Simulation summary

Sc2AuAg3 (space group P4mm), Zr substituting for Sc (next to 9 Ag and 1 Au), 1 in 8 / r2SCAN / a-axis length 3.544 Å / c-axis length 8.852 Å / average distance from the dopant site to its 10 nearest neighbors 2.921 Å / volume change per atom 0.248 %
rhombohedral Ag2Al3 (space group R-3m, #166) / r2SCAN / a-axis length 2.944 Å / c-axis length 32.70 Å
trigonal CoCl3 (space group P-31m, #162) / r²SCAN+rVV10 / a-axis length 5.715 Å / c-axis length 5.750 Å / density 3.375 g cm⁻³ / nearest-neighbor distance averaged over all atoms 2.239 Å / average layer spacing d_avg 5.750 Å
tetragonal B2CS (space group I-42d, #122) / HSE06 / a-axis length 4.130 Å / c-axis length 8.173 Å / density 3.130 g cm⁻³ / nearest-neighbor distance averaged over all atoms 1.719 Å / shortest interatomic distance 1.643 Å
Pd6Au5In (space group Immm) / r2SCAN / a-axis length 4.261 Å / unit-cell parameter b 7.247 Å / c-axis length 12.72 Å
cubic LaAg5 (space group F-43m, #216) / r2SCAN / a-axis length 7.890 Å
monoclinic CdZn3S2Te2 (space group Cm, #8) / r2SCAN / a-axis length 28.22 Å / unit-cell parameter b 4.135 Å / c-axis length 7.204 Å
corundum-type Ti2O3 (space group R-3c), In substituting for Ti, 1 in 16 / r2SCAN / a-axis length 5.120 Å / c-axis length 13.84 Å / average distance from the dopant site to its 6 nearest neighbors 2.146 Å / volume change per atom 1.506 %
tetragonal CaRh2GaGe (space group I4mm, #107), Si replacing Ga, 1/5 substitution / r2SCAN / a-axis length 4.174 Å / c-axis length 10.23 Å / average distance from the dopant site to its 5 nearest neighbors 2.404 Å / volume change per atom -0.897 %
tetragonal Cu2CdGeTe4 (space group I-42m, #121), Au replacing Cu, doped with 6.25% gold / r2SCAN / a-axis length 6.194 Å / c-axis length 12.02 Å / average distance from the dopant site to its 4 nearest neighbors 2.715 Å / volume change per atom 0.614 %
B20 CoSi (space group P213, #198), Ni replacing Si, 1/16 substitution / r2SCAN / a-axis length 4.398 Å / average distance from the dopant site to its 13 nearest neighbors 2.522 Å / volume change per atom 1.052 %
VMn2As (space group Fm-3m), Ge substituting for As, 1 in 8 / r2SCAN / a-axis length 5.682 Å / average distance from the dopant site to its 8 nearest neighbors 2.474 Å / volume change per atom 0.199 %
Ti3WZn2 (space group P4/mmm), Au substituting for Zn, 1 in 8 / r2SCAN / a-axis length 3.190 Å / c-axis length 9.284 Å / average distance from the dopant site to its 14 nearest neighbors 2.954 Å / volume change per atom 0.752 %
G-phase Ti6Co7Al16, Ir replacing Co (site 1 of 2), 1/7 substitution / PBEsol / a-axis length 11.73 Å / average distance from the dopant site to its 8 nearest neighbors 2.478 Å / volume change per atom 1.860 %
monoclinic TiRu2Ni2Al3 (space group Cm, #8), Mo replacing Ti, 1/4 substitution / r2SCAN / a-axis length 5.726 Å / unit-cell parameter b 12.03 Å / c-axis length 3.008 Å / average distance from the dopant site to its 14 nearest neighbors 2.741 Å / volume change per atom 0.340 %
MnAu2Sn6 (space group Immm) / PBEsol / a-axis length 4.516 Å / unit-cell parameter b 6.570 Å / c-axis length 14.26 Å / density 9.112 g cm⁻³ / nearest-neighbor distance averaged over all atoms 2.788 Å / shortest interatomic distance 2.770 Å